r2SCAN gives the (001) surface of CsAlS2 [C2/c] a valence band maximum below the vacuum level of 5.2 eV.